First-principles data

Task: estimate the vdW-DF2 result for PF5 [P63/mmc] (at 0.5 GPa).
Answer: volume per atom 12.2 Å^3/atom